With rev-vdW-DF2, we obtain for solid Mg(C8H21N2Si)2 (C8H21N2Si has SMILES CN(C)CCC[N-][Si](C)(C)C) (molecular crystal, space group P-1, 4 formula units per primitive cell) a mean Mg-N bond length of 2.097 Å, a shortest intermolecular H-H contact of 2.15 Å, a shortest intermolecular C-H contact of 2.78 Å and a shortest intermolecular C-C contact of 3.45 Å.